Calculated properties

formula & space group & system & theory & remark & energy of formation [eV] \\
\hline
In$_{3}$BN$_{4}$ & P$\bar{4}$3m & neutral point defect H$_\text{i}$, relative to the pure elements, supercell of 64 atoms & HSE06 & doubtful: it includes the strain energy of another functional's geometry & -0.52 \\